Computed values

r²SCAN+rVV10 gives Gd2H4S (R-3m) a maximum local moment m_max of 6.83 μB, a magnetic polarization J of 0.00 T and a magnetic energy difference ΔE = E_other − E_FM (lowest-energy other order) of -6 meV per magnetic atom.